Computed values

tetragonal TiNbRu4Ga2 (312) surface in P4/mmm; PBEsol; surface energy σ: 2.8 J m⁻²
tetragonal ordered Mg0.875Zn0.125O (111) surface in P4/mmm; r2SCAN; surface energy σ: 1.2 J m⁻²
monoclinic SiTe2O8 (100) surface in P2; r2SCAN (remark: may be polar); surface energy σ: 1.4 J m⁻²
Cs2Se2S in Pmc21, (001) surface; r2SCAN; surface energy σ: 0.1 J m⁻²
tetragonal Sc6SiN4 (114) surface in I4/mmm; PBEsol; surface energy σ: 1.4 J m⁻²
K4ZnSeS2 in P21/c, (11-2) surface; r2SCAN (remark: perhaps lowered by a distortion); surface energy σ: 0.2 J m⁻²
PtGa in Pnma, (013) surface; r2SCAN; surface energy σ: 1.3 J m⁻²
tetragonal BaLa2S4 (100) surface in I-42d; r2SCAN (remark: may be polar); surface energy σ: 0.9 J m⁻²
orthorhombic magnesium silicon arsenide (310) surface in C222; r2SCAN (remark: may be polar); surface energy σ: 0.7 J m⁻²
rhombohedral MgInSbTe (01-15) surface in R3m; r2SCAN+rVV10 (remark: may be polar); surface energy σ: 0.7 J m⁻²
orthorhombic lanthanum indate (120) surface; r2SCAN; surface energy σ: 1.3 J m⁻²
cubic WMo2Tc (110) surface in Fm-3m; r2SCAN; surface energy σ: 3.0 J m⁻²
monoclinic copper(I) iodide (10-1) surface in C2/m; r2SCAN+rVV10; surface energy σ: 0.1 J m⁻²
HgGaAlSiAs4 in Pc, (230) surface; r2SCAN; surface energy σ: 0.5 J m⁻²
Tl2SiF6 in P-3m1, (01-12) surface; r2SCAN+rVV10; surface energy σ: 0.3 J m⁻²
monoclinic ScGaNb2O8 (11-1) surface in P2; r2SCAN; surface energy σ: 1.0 J m⁻²
triclinic MgZr7O15 (-311) surface in P-1; r2SCAN; surface energy σ: 1.1 J m⁻²
tetragonal BaNi2Ge2 (103) surface in I4/mmm, spin polarisation off; r2SCAN; surface energy σ: 0.8 J m⁻²
LaPrFeN2 in Pnma, (001) surface; r2SCAN; surface energy σ: 1.2 J m⁻²
hexagonal GeSiBr (0001) surface in P6_3/mmc; r2SCAN+rVV10; surface energy σ: 0.1 J m⁻²
triclinic (BF3)(PF3) in P1, (1-11) surface; r2SCAN+rVV10; surface energy σ: 0.1 J m⁻²
orthorhombic CuPS (111) surface in Pnma; r2SCAN+rVV10; surface energy σ: 0.8 J m⁻²
Zr6RuAl2 in P-62m, (11-21) surface; r2SCAN; surface energy σ: 1.8 J m⁻²
Sc4Ti3O12 in R3m, (11-20) surface; r2SCAN; surface energy σ: 1.0 J m⁻²